[r2SCAN+rVV10 with HSE06 band edges] Re(0001) on top of YTaO4(010): n-type Schottky barrier = 1.13 eV
[r2SCAN+rVV10 with HSE06 band edges] cubic InP(110) with a CsCl-type LiTl(110) overlayer (remark: this method failed a lab check: a barrier's change between two metals on one substrate): n-type Schottky barrier = 0.43 eV, p-type Schottky barrier = 0.95 eV
[r2SCAN+rVV10 with HSE06 band edges] tetragonal BaSrTi2O6(110) [perovskite (100)] with a rhombohedral NiS(02-21) overlayer (remark: this method failed a lab check: a barrier's change between two metals on one substrate): n-type Schottky barrier = 0.35 eV, p-type Schottky barrier = 2.95 eV
[r2SCAN+rVV10 with HSE06 band edges] monoclinic La2Si2O7(011) with a tetragonal Pt3Ge(112) overlayer (remark: this method failed a lab check: a barrier's change between two metals on one substrate): n-type Schottky barrier = 3.75 eV, p-type Schottky barrier = 3.20 eV